Simulation summary

We ran PET-OMAD-S (machine-learned potential) on ZrTiCu2Si4 (P4mm) and found that its G_VRH is 82.08 GPa, its E_Hill is 203.4 GPa, its second-order elastic constant C11 is 218.4 GPa, its second-order elastic constant C12 is 102.2 GPa, its second-order elastic constant C13 is 88.95 GPa and its second-order elastic constant C33 is 180.6 GPa.
When Sc3InGa2N6 (Pmmm) is calculated with GGA-PBEsol, the G_VRH is 133.5 GPa, the E_Hill is 328.8 GPa, the νH is 0.232, the longitudinal wave speed cL in a polycrystal is 7.988 km s⁻¹, the aggregate shear-wave velocity VS is 4.722 km s⁻¹ and the elastic Debye temperature θD is 701.6 K.
We ran DFT-LDA on SnGe4C (I-4m2) (remark: doubtful: the cell is unstable against strain in DFT) and found that its G_VRH is 41.51 GPa, its E_Hill is 107.1 GPa, its second-order elastic constant C11 is 120.1 GPa, its second-order elastic constant C12 is 77.22 GPa, its second-order elastic constant C13 is 57.01 GPa and its second-order elastic constant C33 is 141.9 GPa.
We ran PET-OMat-S (machine-learned potential) on YIrCoSi2 (I-4m2) and found that its G_VRH is 94.93 GPa, its E_Hill is 237.3 GPa, its second-order elastic constant C11 is 272.9 GPa, its second-order elastic constant C12 is 108.8 GPa, its second-order elastic constant C13 is 98.80 GPa and its second-order elastic constant C33 is 265.8 GPa.
We ran PET-OMat-S (machine-learned potential) on In5Sb3Te3 (Pmm2) and found that its G_VRH is 10.83 GPa, its E_Hill is 27.87 GPa, its νH is 0.286, its longitudinal wave speed cL in a polycrystal is 2.628 km s⁻¹, its aggregate shear-wave velocity VS is 1.438 km s⁻¹ and its elastic Debye temperature θD is 141.9 K.
When Au2SnBi2 (P21/m) is calculated with PET-OMAD-S (machine-learned potential), the G_VRH is 6.36 GPa, the E_Hill is 18.38 GPa, the νH is 0.445, the longitudinal wave speed cL in a polycrystal is 2.309 km s⁻¹, the aggregate shear-wave velocity VS is 0.727 km s⁻¹ and the elastic Debye temperature θD is 83.56 K.
When BaMg2Bi2O8 (R-3) is calculated with GGA-PBEsol, the G_VRH is 26.15 GPa, the E_Hill is 67.17 GPa, the second-order elastic constant C11 is 128.2 GPa, the second-order elastic constant C12 is 61.12 GPa and the second-order elastic constant C13 is 30.30 GPa.
When Hg3Zn5S5Se3 (P3m1) is calculated with Stillinger-Weber (force field), the G_VRH is 26.63 GPa, the E_Hill is 71.51 GPa, the second-order elastic constant C11 is 108.9 GPa, the second-order elastic constant C12 is 56.95 GPa, the second-order elastic constant C13 is 56.42 GPa and the second-order elastic constant C33 is 125.5 GPa.
We ran PET-OMAD-S (machine-learned potential) on ZrPd2Si2 (I4/mmm) and found that its G_VRH is 59.61 GPa, its E_Hill is 159.9 GPa, its second-order elastic constant C11 is 212.6 GPa, its second-order elastic constant C12 is 133.0 GPa, its second-order elastic constant C13 is 137.9 GPa and its second-order elastic constant C33 is 278.0 GPa.
When MgAs3P (Pc) is calculated with PET-MAD-S 1.6+D3(BJ) (machine-learned potential), the G_VRH is 34.40 GPa, the E_Hill is 84.20 GPa, the maximum zone-centre phonon frequency ω_max of the modelled cell is 361.2 cm-1, the mixing enthalpy with respect to P21/c MgP4 and P21/c MgAs4 is 16.42 meV per atom, the νH is 0.224 and the longitudinal wave speed cL in a polycrystal is 4.756 km s⁻¹.
When ZrTi2Co6Ge3 (Immm) is calculated with PET-OMat-S (machine-learned potential), the G_VRH is 70.95 GPa, the E_Hill is 186.9 GPa, the maximum zone-centre phonon frequency ω_max of the modelled cell is 266.6 cm-1, the mixing enthalpy with respect to Fm-3m TiCo2Ge and Fm-3m ZrCo2Ge is 8.108 meV per atom, the νH is 0.317 and the longitudinal wave speed cL in a polycrystal is 5.721 km s⁻¹.
We ran SevenNet-0 (machine-learned potential) on PdCu2Sn4 (R-3m) and found that its G_VRH is 13.64 GPa, its E_Hill is 38.47 GPa, its second-order elastic constant C11 is 90.67 GPa, its second-order elastic constant C12 is 67.66 GPa, its second-order elastic constant C13 is 63.78 GPa and its second-order elastic constant C33 is 75.27 GPa.